SiO2 (amorphous, OH coverage 4.1 nm⁻²), reaction O-H* + O-Mg(OH)* → (O)2Mg* + H2O (condensation; following O-H* + MgCp2 → O-Mg(C5H5)* + CpH and then O-Mg(C5H5)* + H2O → O-Mg(OH)* + CpH; the grafted Mg is bonded to one O and two OH of the surface), 1.45 nm² cell by r²SCAN+rVV10 (remark: not checked against measurements; one patch of a glass that a learned potential made; the starting surface has a lower form) -> activation energy Ea 0.08 eV, activation barrier for the reverse reaction, starting from the adsorbed products 0.21 eV, largest energy rise from any state to any later state along the reaction coordinate, including product desorption 1.12 eV